Calculated properties

We ran PET-MAD-S 1.6 (machine-learned potential) on rhombohedral Sr4RhAg3 (space group R-3m) and found that its lowest optical phonon frequency at Γ (imaginary shown as negative) is 45.14 1/cm.